Computed values

| compound | symmetry | system | theory | remark | result |
|---|---|---|---|---|---|
| Y3Au2Ag | P4/mmm, no. 123 | - | GGA-PBEsol | - | near-Fermi-level density of states (DOS, window half-width ≈ 0.4 eV) 0.716 states/eV per atom |
| Sc3HfSn2C2 | P3m1, no. 156 | - | HSE | doubtful: it includes the strain energy of another functional's geometry | ΔH_f -0.84 eV atom⁻¹ |
| VCrPd6 | P4/mmm, no. 123 | neutral Cr-site vacancy, 32-atom cell, chemical potentials of the pure elements | SevenNet-0 (machine-learned potential) | - | energy of formation 0.81 eV |
| CoPd | - | (0001) film, roughly 8 Å in thickness, a {111} face of the cubic parent, outermost palladium substituted with platinum | PBEsol+SOC | - | near-Fermi-level density of states (DOS, window half-width ≈ 0.2 eV) 1.048 states/eV per atom; maximum site-projected spin moment 1.825 μB; largest magnitude of the atomic orbital moment μ_L 0.104 μB |
| Pb2RuBiO6 (001) surface | P2_1/c, no. 14 | d_slab = 16.6 Å | r2SCAN+rVV10 | not the ground state | magnetic moment 0.30 μB/atom |
| beta-As2Te3 | R-3m | sheet, 2 layers | PET-MAD-S 1.6+D3(BJ) (machine-learned potential) | - | energy of cleavage 0.39 J m-2 |
| ordered YIn0.2Al0.8 (110) surface | P4/mmm, no. 123 | d_slab = 10.1 Å | HSE | - | workfunction 3.32 eV |
| Ag2CuSbTe4 | I-42m, no. 121 | - | GGA-PBEsol | - | lowest zone-center optical phonon frequency (negative if imaginary) 37.13 cm-1 |
| Sr2NiSbO6 | Fm-3m, no. 225 | - | PET-OMAD-S (machine-learned potential) | - | cell volume per atom 12.0 Å³/atom |
| As7P5Te12 | Cm, no. 8 | - | r2SCAN+D3(BJ) | - | energy of mixing ΔE_mix (reference states: AsTe and PTe, both in space group P-3m1) 2.719 meV/atom |
| Hg3Zn3S4Se2 | Pmm2, no. 25 | Te replacing S (site 1 of 4), 1/8 substitution | HISS | - | theoretical largest eigenvalue gap in the neighborhood of the Fermi level 1.370 eV; theoretical energy of the lowest unoccupied state relative to the highest occupied state 1.370 eV |
| KEuPdO3 | C2/m, no. 12 | - | N12 | - | maximum site-projected spin moment 6.193 μB |
| K2AgAuTe2 (11-20) surface | P-6m2, no. 187 | d_slab = 7.0 Å | r²SCAN | - | EA 2.85 eV |
| CaRuIrSi2 | I-4m2, no. 119 | neutral Ca-site vacancy, periodic cell with 25 atoms | LDA | - | near-Fermi-level density of states (DOS, window half-width ≈ 0.4 eV) 0.409 states/eV per atom |
| ordered Zn0.5Cd0.5SiAs2 | I-4, no. 82 | - | GLLB-SC | - | hole conductivity effective mass (directional harmonic mean) 0.206 m₀ |
| K2RuBr6 | C2/m | neutral H interstitial, 36-atom cell, from the pure elements | MACE-MPA-0 (machine-learned potential) | - | energy of formation -0.03 eV |
| Ba3La6CoCu2 | P-31m, no. 162 | - | HISS | - | cell volume per atom 41.1 Å³/atom |
| Mn2IrCo2PdGa2 | P-4m2, no. 115 | - | MACE-MPA-0 (machine-learned potential) | - | cell volume per atom 13.3 Å³/atom |
| ScCoPdAl (110) surface | F-43m, no. 216 | d_slab = 4.3 Å | mBEEF | - | magnetic moment 0.21 μB/atom |
| Zr3CoBi (001) surface | P2_1/m, no. 11 | d_slab = 13.9 Å | GGA-PBEsol | - | near-Fermi-level density of states (DOS, window half-width ≈ 0.2 eV) 0.979 states/eV per atom |
| Y6Ru5Ag | - | (001) film, roughly 7 Å in thickness, a {110} face of the cubic parent, outermost ruthenium substituted with osmium | HISS | - | theoretical energy gap 0.00 eV |
| ScAg2GaS4 | I-4, no. 82 | Pb replacing Ga, 1/5 substitution | LDA | doubtful: it includes the strain energy of another functional's geometry | substitution energy E_sub 1.80 eV |
| Mg4Zn3 (0001) surface | P6_3/m, no. 176 | d_slab = 9.2 Å | r²SCAN | - | surface formation energy 0.68 J m-2 |
| CaPtH4 | - | (001) film, ca. 10 Å thick, in the ordered crystal's own setting, outermost H sites occupied by Cl | GGA-PBEsol | - | height difference Δz between the highest and lowest atoms 11.00 angstrom; nearest-neighbour distance from a substitution site to the rest of the slab 2.431 angstrom |
| Hf2ZnN | Cmcm, no. 63 | - | r²SCAN | - | near-Fermi-level density of states (DOS, window half-width ≈ 0.4 eV) 0.371 states/eV per atom |
| PtSi2 (110) surface | Pnnm, no. 58 | d_slab = 12.3 Å | r²SCAN | - | surface formation energy 1.40 J m-2 |
| ordered In0.125Ga0.375Al0.5Sb0.875As0.125 | P1, no. 1 | - | GGA-PBEsol | - | energy of mixing ΔE_mix (reference states: InGa3Al4As8 and InGa3Al4Sb8, both in space group C2) 8.069 meV/atom |
| SrLaPt2P2 | P6_3/mmc, no. 194 | - | MS0 | - | near-Fermi-level density of states (DOS, window half-width ≈ 0.4 eV) 0.320 states/eV per atom |
| BaSrMg4 | F-43m | neutral Ba vacancy, 24-atom cell | rMS-RPBEl | - | near-Fermi-level density of states (DOS, window half-width ≈ 0.4 eV) 0.816 states/eV per atom |
| ordered In0.5Al0.5P0.5Sb0.5 | R3m, no. 160 | Ge replacing In (next to 4 Sb), 1/8 substitution | r2SCAN+D3(BJ) | - | substitution energy E_sub 0.79 eV |
| Mg2MnIr5B2 | P4/mbm, no. 127 | neutral Mn-on-Mg antisite, periodic cell with 40 atoms | GGA-PBEsol | not the ground state | average outward displacement of the defect's nearest neighbors -0.019 angstrom; maximum host-atom displacement Δr_max 0.034 angstrom |
| ordered HfTa0.25Nb0.75N2 | Pm, no. 6 | - | GGA-PBEsol | - | near-Fermi-level density of states (DOS, window half-width ≈ 0.4 eV) 0.273 states/eV per atom |